formula, system, method, remark, result
hydroxyl-covered (0001) face of alpha-Al2O3 bearing 15.3 bridged OH groups per square nanometre, "C atom (in a molecule with no bond to the surface; bonded to 3 H and C; one of 4 alike) of intact adsorbed Hf(NEtMe)4, surface concentration Γ = 0.73 nm⁻²", HSE06 ΔSCF on r2SCAN+rVV10 geometries, not checked against measurements, C 1s core-level shift vs. C bound to 3 H and another C in gas-phase TEMAH -0.39 eV
(-111)-oriented monoclinic ZrO2 after surface hydroxylation (4.5 × 10¹⁴ OH/cm² in bridging sites), "C atom (bonded to H, 2 C and Ru; one of 5 alike) of intact adsorbed RuCpEt(CO)2, surface concentration Γ = 0.75 nm⁻²", PBEsol ΔSCF on r2SCAN+rVV10 geometries, not checked against measurements, "core-level C 1s binding-energy shift (relative to C bonded to H, 2 C and Ru in gaseous RuCpEt(CO)2) -0.42 eV"
α-cristobalite SiO2(101) surface with 4.9 single silanol groups per nm², "C atom (in C4H10GaO3; bonded to 3 H and C; one of 2 alike) of the adsorbed product of the step O-GaEt2* + O3 → O-GaEt(OOOEt)* (earlier: GaEt3 binds at O-H and loses Et as C2H6), surface concentration Γ = 0.61 nm⁻²", PBEsol ΔSCF on r2SCAN+rVV10 geometries, not checked against measurements; the product may have lower forms, C 1s XPS chemical shift vs. C bonded to 3 H and one C in gaseous TEGa -0.32 eV
amorphous HfO2 with 6.7 OH per nm², "C atom (in C9H21O3Ti; bonded to 3 H and C; one of 6 alike) of the adsorbed product of the step O-H* + Ti(OiPr)4 → O-Ti(OiPr)3* + iPrOH, coverage 0.84 per nm²", r2SCAN ΔSCF on r2SCAN+rVV10 geometries, "not checked against measurements; one small patch, and a learned potential made the glass; the product may have lower forms", core-level C 1s binding-energy shift (relative to C bonded to 3 H and C in gaseous Ti(OiPr)4) -0.71 eV; initial-state part of the C 1s shift (relative to C bonded to 3 H and C in gaseous Ti(OiPr)4) -0.02 eV; final-state (screening) part of the C 1s shift (relative to C bonded to 3 H and C in gaseous Ti(OiPr)4) -0.69 eV
bare Mo(110), "C atom (bonded to O and 3 C; C-O 1.42 Å, C-C 1.53 Å) of intact adsorbed Hf(OtBu)4, coverage 0.65 per nm²", RPBE ΔSCF on r2SCAN+rVV10 geometries, "not checked against measurements; the hole is probably overscreened in this small cell; a charge-transfer final state, so the main line may lie higher", "core-level C 1s binding-energy shift (relative to C bonded to O and 3 C in gaseous Hf(OtBu)4, after adding the adsorbate-free surface's work function) -0.33 eV"
clean anatase TiO2(101) surface, "C atom (bonded to 3 H and N; one of 6 alike) of intact adsorbed SiH(NMe2)3, surface concentration Γ = 0.86 nm⁻²", PBEsol ΔSCF on r2SCAN+rVV10 geometries, "not checked against measurements; at best metastable, as a reacted form is lower", "E_B(C 1s) − E_B(C 1s, C bonded to 3 H and N in gas-phase SiH(NMe2)3) -0.33 eV"
clean (0001) surface of cobalt, "C atom (bonded to 3 H and N; one of 2 alike) of intact adsorbed 1,3-dimethylimidazol-2-ylidene, surface concentration Γ = 1.19 nm⁻²", PBEsol ΔSCF on r2SCAN+rVV10 geometries, not checked against measurements; the hole is probably overscreened in this small cell, "core-level C 1s binding-energy shift (relative to C bonded to 3 H and N in gaseous IMe, after adding the adsorbate-free surface's work function) -0.79 eV"
β-Si3N4 (10-10) with surface densities of 4.5 nm⁻² for NH2 and 4.5 nm⁻² for NH, "C atom (in C5H7O2, which has no bond to the surface; bonded to O and 2 C; one of 2 alike) of reacted acetylacetone (enol) (split into C5H7O2 (with no bond to the surface) and H (on N)), surface concentration Γ = 0.76 nm⁻²", r2SCAN ΔSCF on r2SCAN+rVV10 geometries, not checked against measurements; other products may be lower, "C 1s core-level shift (CLS) vs. C bonded to O and 2 C in gas-phase Hacac (C–O 1.25 Å, C–C 1.43–1.50 Å) -2.07 eV; initial-state part of the C 1s shift (relative to C bonded to O and 2 C in gaseous Hacac, C-O 1.25 Å, C-C 1.43 to 1.50 Å) -0.92 eV; final-state (screening) part of the C 1s shift (relative to C bonded to O and 2 C in gaseous Hacac, C-O 1.25 Å, C-C 1.43 to 1.50 Å) -1.15 eV"
clean (110) surface of In0.5Ga0.5As, "C atom (bonded to O and 2 C; one of 2 alike) of intact adsorbed acetylacetone (enol), surface concentration Γ = 0.69 nm⁻²", r2SCAN ΔSCF on r2SCAN+rVV10 geometries, "not checked against measurements; the alloy is an ordered stand-in; less sure, as electrons probably drifted into a level that the hole pulls down", "C 1s core-level shift (CLS) vs. C bonded to O and 2 C in gas-phase Hacac (C–O 1.25 Å, C–C 1.43–1.50 Å) -1.08 eV; final-state (screening) part of the C 1s shift (relative to C bonded to O and 2 C in gaseous Hacac, C-O 1.25 Å, C-C 1.43 to 1.50 Å) -2.73 eV"
"AlN(10-10), with one NH2 on each top Al and one H on each top N", "C atom (in C2H8AlN2; bonded to 2 H, C and Al) of the adsorbed product of the step N-AlEt2* + N2H4 → N-AlEt(NHNH2)* + C2H6 (earlier: AlEt3 monomer binds at N-H and loses Et as C2H6), coverage 1.08 per nm²", PBEsol ΔSCF on r2SCAN+rVV10 geometries, not checked against measurements; the product may have lower forms, "XPS chemical shift of C 1s with respect to C bound to 2 H, C and Al in gaseous triethylaluminium -1.59 eV"
"p(2×2)-O/Pt(111) (0.25 ML, fcc hollow)", "C atom (in C5H4N; bonded to N and C, and to O of the surface) of reacted pyridine (split into C5H4N (on O and Pt) and H (on Pt)), surface concentration Γ = 0.94 nm⁻²", r2SCAN ΔSCF on r2SCAN+rVV10 geometries, not checked against measurements; other products may be lower, "core-level C 1s binding-energy shift (relative to C bonded to H, N and C in gaseous pyridine, after adding the adsorbate-free surface's work function) 0.87 eV; initial-state part of the C 1s shift (relative to C bonded to H, N and C in gaseous pyridine, after adding the adsorbate-free surface's work function) 3.15 eV; final-state (screening) part of the C 1s shift (relative to C bonded to H, N and C in gaseous pyridine, after adding the adsorbate-free surface's work function) -2.28 eV"
bare Si(100) slab with p(2×2) dimer buckling, "C atom (in C9H17HfN2; bonded to H, 2 C and Hf; one of 5 alike) of the adsorbed product of the step HfCp(NMe2)3 → Hf(C5H5)(NMe2)2* + NMe2*, surface concentration Γ = 0.85 nm⁻²", PBEsol ΔSCF on r2SCAN+rVV10 geometries, not checked against measurements; the product may have lower forms, "C 1s chemical shift ΔE_b against C with H, 2 C and Hf neighbours in HfCp(NMe2)3 vapour 0.08 eV"